DFT results

With DFT (r2SCAN), we obtain for a S substitutional on O paired with a vacancy on the Si sublattice in low quartz (silica) (in the q = -2 charge state) (remark: such values missed their lab check; the frozen core may make Si's shifts 10 to 20% too large) a ΔEB(Si 2p) w.r.t. perfect bulk (initial-state approx., 1 atom, 1.9 Å from defect center) of -1.66 eV, a ΔEB(Si 2p) w.r.t. perfect bulk (initial-state approx., 1 atom, 2.4 Å from defect center) of -1.68 eV, a ΔEB(Si 2p) w.r.t. perfect bulk (initial-state approx., 1 atom, 3.4 Å from defect center) of -1.46 eV and a ΔEB(Si 2p) w.r.t. perfect bulk (initial-state approx., 1 atom, 3.6 Å from defect center) of -3.09 eV.
Calculations on the reaction [C2H5O]* + Mo(CO)6 → [C2H5O]Mo(CO)5* + CO at a full inhibitor layer of ethanol (bound by EtOH → C2H5O* + ½ H2; 5.9 per nm²) on bare molybdenum(110) (10 Pa gas pressure, 1.54 nm² cell) with transition-state theory on r2SCAN+rVV10 (remark: not checked against measurements; from a constrained structure, not a true saddle; the separated products may be too high; the top may be a constrained point on the way into the layer; with estimated vibrations) yield a log10(net TOF / s⁻¹) at 150 °C, without competing reactions of -18.5, a log10(net TOF / s⁻¹) at 250 °C, without competing reactions of -15.6 and a log10(net TOF / s⁻¹) at 350 °C, without competing reactions of -13.6.